First-principles data

compound; symmetry; functional; colour CIELAB (L*); colour CIELAB (a*); colour CIELAB (b*); colour CIELAB (C*)
Ca₂Pt₄Ga₃Ge; P4̄m2, No. 115; r2SCAN; 85; -2; 9; 9
Ba₂Pt₄Ga₃Al; P4̄m2, No. 115; r2SCAN; 81; 2; 11; 11
FeRuPtAl; F-43m; r2SCAN; 78; 2; -5; 5
Ag₃Sc₂SnSe₆; C2/m, No. 12; r2SCAN; 65; -2; -4; 4